MgMn₂Hg₂Te₅ (Imm2, #44)
functional: r²SCAN
maximum local spin moment: 4.424 μ_B

MgSiO₃ ilmenite
functional: HSE06
theoretical E_gap: 8.19 eV
measured: MgSiO3 (enstatite, Pbca): band gap = 8.8 eV (300 K, normal-incidence specular reflectance)